Computed values

r2SCAN+rVV10 gives the band of the Si-N stretch of N bonded to three Al and Si (mixed with the skeletal bend at Al bonded to four N; one mode per cell) at the reacting site after the step SiMe3(NMe2) → SiMe3* + NMe2* on bare AlN(10-10) (0.9 nm² supercell) (remark: the product may have lower forms) a mean length of the stretching bonds of 1.774 Å, a Cartesian force constant between the bond's two atoms (along the bond) of 13.9 eV/Å² and a share of the named motion in the band of 39 %.
PBEsol gives the band of the O-H stretch of OH bonded to Si (the lower in wavenumber of 2 such; one mode per cell) at the reacting site after the step O-Hf(C5H5)(NMe2)2* → O-HfH(C5H5)(NMe2)* + MeN=CH2 (earlier: HfCp(NMe2)3 binds at O-H and loses NMe2 as HNMe2) on α-cristobalite SiO2(101) with 4.9 single silanols per nm² (1.6 nm² cell) (remark: the product may have lower forms) a mean length of the stretching bonds of 0.992 Å.
PBEsol predicts that the band of the antisymmetric Si-N stretch of NH bonded to two Si (mixed with the bend of NH bonded to two Si; motion of the slab's own bonds; 9 modes per cell) on β-Si3N4(0001) with 6.0 NH2 and 6.0 NH per nm² (1.5 nm² cell) has a mean length of the stretching bonds of 1.718 Å.
r2SCAN+rVV10 predicts that the band of the O-H stretch of hydrogen-bonded OH bonded to two Hf (one mode per cell) at the reacting site after the step O-H* + HfBr4 → O-HfBr3* + HBr on hydroxylated monoclinic HfO2(-111), with 2.3 terminal OH and 2.3 bridging OH per nm² (1.3 nm² cell) (remark: the product may have lower forms) has a mean length of the stretching bonds of 1.000 Å, a Cartesian force constant between the bond's two atoms (along the bond) of 32.9 eV/Å² and a hydrogen-bond length from H to O of 1.72 Å.
rev-vdW-DF2 predicts that the band of the symmetric Al-C stretch of CH3 bonded to Al (mixed with the rock of CH3 bonded to Al; one mode per cell) at the reacting site after the step Si-H* + AlMe3 → Si-AlMe2* + CH4 on Si(100)-(2×1), with one H on each dimer atom (1.2 nm² cell) (remark: the product may have lower forms) has a mean length of the stretching bonds of 1.964 Å.
r2SCAN+rVV10 predicts that the band of the antisymmetric Mo-O stretch of O bonded to Mo and Ru (one mode per cell) at the reacting site after the step MoO2Cl2 → MoO2Cl* + Cl* on Ru(0001) with no preadsorbed species (1.0 nm² supercell) (remark: the product may have lower forms) has a mean length of the stretching bonds of 1.778 Å and a Cartesian force constant between the bond's two atoms (along the bond) of 28.6 eV/Å².
rev-vdW-DF2 gives the band of the Ge-Si stretch of Si bonded to three C and Ge (mixed with the motion of the slab's own bonds; one mode per cell) at the reacting site after the step Ge-H* + SiMe3(NMe2) → Ge-SiMe3* + HNMe2 on Ge(100)-(2×1), with one H on each dimer atom (1.3 nm² cell) (remark: the product may have lower forms) a mean length of the stretching bonds of 2.419 Å.
rev-vdW-DF2 gives the band of the C-H stretch of CH bonded to three Si (2 modes per cell) at the reacting site before the step H* + H* → H2(g) (at two neighbouring atoms of a step's edge (C-H and C-H); with very narrow terraces) on 4H-SiC(0001) with bilayer steps and hydrogen termination (2.6 nm² supercell) a mean length of the stretching bonds of 1.109 Å.
rev-vdW-DF2 gives the band of the Co-S stretch of S bonded to C and three Co (mixed with the motion of the slab's own bonds; one mode per cell) at the reacting site after the step EtSH → SEt* + H* (EtSH dissociates at a bond to H) on Co(0001) with no preadsorbed species (0.8 nm² supercell) (remark: the product may have lower forms) a mean length of the stretching bonds of 2.164 Å.
rev-vdW-DF2 predicts that the band of the C-C stretch of CH3 bonded to C (one mode per cell) at the reacting site after the step O-H* + Hf(MeCp)2Me(OMe) → O-Hf(MeCp)2(OMe)* + CH4 on OH-terminated α-Al₂O₃(0001) with 15.3 bridging OH nm⁻² (1.4 nm² supercell) (remark: the product may have lower forms) has a mean length of the stretching bonds of 1.502 Å.
r2SCAN+rVV10 predicts that the band of the antisymmetric C-H stretch of CH2 bonded to C and S (mixed with the antisymmetric C-H stretch of CH3 bonded to C; one mode per cell) at the reacting site after the step EtSH → SEt* + H* (EtSH dissociates at a bond to H) on Cu(111) with no preadsorbed species (0.9 nm² supercell) (remark: the product may have lower forms) has a mean length of the stretching bonds of 1.093 Å, a Cartesian force constant between the bond's two atoms (along the bond) of 30.1 eV/Å² and a share of the named motion in the band of 60 %.
rev-vdW-DF2 gives the band of the antisymmetric Ga-N stretch of NH bonded to three Ga (mixed with the skeletal bend at NH bonded to three Ga; skeletal bend at Ga bonded to four N; 11 modes per cell) on NH₂/H-terminated GaN(101̄0) (one NH₂ on each surface Ga, one H on each surface N) (1.0 nm² supercell) a mean length of the stretching bonds of 1.954 Å.
PBEsol gives the band of the Ti-Cl stretch of Cl bonded to Mo and Ti (one mode per cell) at the reacting site after the step TiCl4 → TiCl3* + Cl* on Mo(110) with no preadsorbed species (1.1 nm² supercell) (remark: the product may have lower forms) a mean length of the stretching bonds of 2.309 Å.
rev-vdW-DF2 gives the band of the symmetric Ge-H stretch of GeH3 bonded to Si (2 modes per cell) at the reacting site after the step Ge2H6(g) → GeH3* + GeH3* (at the two atoms of one dimer (bare Si and bare Si)) on Si₀.₂₅Ge₀.₇₅(001)(2×1) with chemisorbed H on all spectator sites (2.5 nm² supercell) (remark: the product may have lower forms) a mean length of the stretching bonds of 1.543 Å.
PBEsol gives the band of the Ga-O stretch of OH bonded to Ga (the highest in wavenumber of 3 such; 4 modes per cell) on hydroxylated β-Ga2O3(010), with 5.8 terminal OH and 5.8 bridging OH per nm² (1.4 nm² cell) a mean length of the stretching bonds of 1.813 Å.